K₂PbO₃ (Cmc2₁) by r2SCAN => c-axis electron effective mass 0.40 m₀, conduction-band effective mass along a 0.64 m₀, electron effective mass along the b axis 0.64 m₀
YBi(BO3)2 (R-3) by r2SCAN => effective mass of electrons in the (001) plane 1.0 m₀, c-axis electron effective mass 1.2 m₀
Mg₃FeAl₁₂Si₄O₂₄(BO₃)₄ (Pm) by r²SCAN+U => electron effective mass me* at 2° from c 1.5 m₀, electron effective mass along the b axis 1.7 m₀, electron effective mass m* along a direction tilted 2° from the reciprocal axis a* 1.7 m₀
C3H10NO5P (P21/c) by r²SCAN+rVV10 => conduction-band effective mass along a 2.4 m₀, electron effective mass along the b axis 7.0 m₀, conduction-band effective mass normal to the (001) plane 25 m₀
NaCaCrCl6 (P-31c) by r²SCAN+U+rVV10 => effective mass of electrons in the (001) plane 23 m₀, c-axis electron effective mass 8.4 m₀
AgSO₄ (P-1) by r2SCAN => conduction-band effective mass at 44° to the b direction 1.0 m₀, electron effective mass m* along a direction tilted 41° from the reciprocal axis a* 4.3 m₀, conduction-band effective mass at 46° to the b direction 41 m₀
LaN (Pmmn) by r2SCAN => electron effective mass along the b axis 0.26 m₀, conduction-band effective mass along a 0.37 m₀, c-axis electron effective mass 0.80 m₀
C16H20N4O4 (P-1) by r²SCAN+rVV10 => conduction-band effective mass along a 2.1 m₀, electron effective mass in a direction tilted 19 degrees from the perpendicular to the ab plane 37 m₀
C₉H₇BN₁₀ (P-1) by r²SCAN+rVV10 => effective mass of electrons at an angle of 9° to [110] 5.1 m₀, effective mass of electrons at an angle of 3° to [1−10] 24 m₀, electron effective mass in a direction tilted 3 degrees from the perpendicular to the ab plane 36 m₀
Rb₃Cr(O₂)₄ (I-42m) by r2SCAN => effective mass of electrons in the (001) plane 12 m₀, c-axis electron effective mass 30 m₀
Mg₂AlPaS₆ (R3) by r2SCAN => effective mass of electrons in the (001) plane 3.9 m₀, c-axis electron effective mass 2.3 m₀
MgMn₅Se₆ (C2/m) by r2SCAN => electron effective mass along the b axis 0.71 m₀, effective mass of electrons at an angle of 7° to [101] 1.0 m₀, effective mass of electrons at an angle of 7° to [10−1] 1.6 m₀
Ba₃InRhO₆ (R-3c) by r2SCAN => effective mass of electrons in the (001) plane 0.61 m₀, c-axis electron effective mass 0.37 m₀
Na₂TiCl₄ (Pbam) by r²SCAN+U => c-axis electron effective mass 11 m₀
Ca₉Y₃Co₄O₂₄ (P1) by r²SCAN+U => effective mass of electrons at an angle of 10° to [1−10] 22 m₀, effective mass of electrons at an angle of 9° to [11−1] 40 m₀
Nb2SbO7F (Cmmm) by r2SCAN => conduction-band effective mass along a 0.30 m₀, electron effective mass along the b axis 0.34 m₀, c-axis electron effective mass 0.55 m₀